DFT results

monoclinic GaAl$_2$P$_2$Sb (010) (Cm, monoclinic), 6.0 Å thick film | r2SCAN meta-GGA | surface energy: 0.83 J/m²
rhombohedral GaBiTe$_2$ (10$\bar{1}$0) (R$\bar{3}$m, rhombohedral), 5.1 Å thick film | r2SCAN meta-GGA | surface energy: 0.29 J/m²
orthorhombic RbAuS$_2$ (100) (Cmcm, orthorhombic), 5.7 Å thick film | r2SCAN meta-GGA | surface energy: 0.17 J/m²
cubic HfB$_{12}$ (001) (Fm$\bar{3}$m, cubic), 11.0 Å thick film | HSE06 hybrid DFT (remark: doubtful: it includes the strain energy of another functional's geometry) | surface energy: 4.14 J/m²